First-principles data

At the r2SCAN level, AuBa₂Pd₃Sn₄ (P4̄m2) shows a CIE L* of 82, a redness (a*) of -4, a CIE 1976 b* coordinate of 20 and a chroma (C*ab) of 20.
At the HSE06 level, Ag2Ga2TeSe3 (C2) shows a theoretical VBM–CBM gap of 1.37 eV.
According to r2SCAN+SOC, O₆Sn₂Ti (P4₂/mnm) has a spin splitting of the valence band of 0.00 meV, a linear-in-k valence-band spin-splitting parameter of 0.00 eV Å, a spin splitting ΔCB of 0.00 meV and a coefficient α of the linear-in-k spin splitting in the conduction band of 0.00 eV Å.
At the r2SCAN+U shifted to the HSE06 gap level, CoF₆Rb₂ (Fm3̄m) shows a static refractive index n(0) of 1.57, a clamped-ion dielectric permittivity ε(∞) of 2.45, an index of refraction at 589 nm of 1.59, an Abbe number of 29, a direct absorption onset at α = 1 μm⁻¹ of 4.08 eV and a theoretical offset of the absorption onset above the band gap of 0.11 eV.